- clean rhodium (111) surface, ordered monolayer of the sulfonic acid C8H18O3S (R-SO3H → RSO3* + ½ H2, R = octyl), 3.22 molecules/nm², 1 per cell: BEEF-vdW on rev-vdW-DF2 geometries (remark: this kind of calculation missed its lab check; such changes were mostly too negative) change in work function on coating -2.03 eV